Simulation summary

| formula | symmetry | system | functional | remark | result |
|---|---|---|---|---|---|
| SiOCH, modeled as methylated amorphous SiO$_2$ with 2.8 Si-CH$_3$ and 1.4 OH per nm² | - | RuO4 adsorbed on a full inhibitor layer of bis(dimethylamino)dimethylsilane (bound by SiMe2(NMe2)2 + H* → SiC4H12N* + C2H7N; 0.7 per nm²), 1.45 nm² of surface per supercell | HSE06-D3(BJ)//r²SCAN+rVV10 | not checked against measurements; one patch of a glass that a learned potential made; the slab may have a lower form | molecular adsorption energy (negative if bound) -0.48 eV |
| ZnInGaO$_4$ | No. 160 | N on the O site (N$_{O}$), orientationally averaged, ordered configuration, Ga3Zn1-coordinated O site, defect charge -1, scattering by free carriers not included | r²SCAN + T-matrix and Boltzmann transport | this method missed its lab check on dopants that give free carriers; the defect's scattering is probably a little low; the real, disordered material conducts heat much less well | threshold defect concentration (lowering the lattice thermal conductivity at 300 K by 10%) 3.5e+20 cm⁻³ |